Calculated properties

amorphous InGaZnO4 generated with a cooling rate of 270 K/ps, O atom (bonded to 1 In, 1 Ga and 1 Zn; to 2 In, 1 Ga and 1 Zn without the defect; 2.33 Å from the defect) at an O vacancy holding two H (charge +2; as one H on metal and a hydroxyl; the missing O was bonded to 2 In and 2 Zn; nearest metals Zn at 1.7 Å, Zn at 1.9 Å, In at 2.9 Å, In at 3.4 Å and Ga at 3.5 Å) by r2SCAN (remark: not checked against measurements; a learned potential made the glass; includes a lasting rearrangement of the glass; without the cell's charged background, about 0.2 eV higher per unit of positive charge; with the core hole its sign may differ) → initial-state O 1s binding energy relative to the average for oxygen in the defect-free film -0.39 eV, O 1s binding energy shift without final-state effects, relative to the same atom in the absence of the defect -0.28 eV